Computed values

We ran DFT-PBEsol on Mg2Sc6Fe3Co (I4mm) and found that its longitudinal speed of sound in a polycrystal is 5.583 km/s, its transverse speed of sound in a polycrystal is 3.091 km/s and its elastic Debye temperature is 396.2 K.

When cubic Zr$_8$CN (Fm$\bar{3}$m) is calculated with SevenNet-l3i5 (machine-learned potential), the longitudinal speed of sound in a polycrystal is 5.173 km/s, the transverse speed of sound in a polycrystal is 2.437 km/s and the elastic Debye temperature is 301.7 K.

When monoclinic Mg$_4$CuAg$_3$Al$_4$ (P2/m) is calculated with DFT-PBEsol, the longitudinal speed of sound in a polycrystal is 5.485 km/s, the transverse speed of sound in a polycrystal is 3.072 km/s and the elastic Debye temperature is 393.8 K.

When monoclinic ordered CuAlSe$_{0.5}$S$_{1.5}$ (Pm) is calculated with DFT-PBEsol, the longitudinal speed of sound in a polycrystal is 2.669 km/s, the transverse speed of sound in a polycrystal is 1.496 km/s and the elastic Debye temperature is 174.2 K.